Calculated properties

In the lab, HfO2 (phase not stated) shows a band gap of 5.8 eV (approximate value). With HSE06@PBE, we obtain for anatase HfO₂ a calculated band gap of 6.34 eV.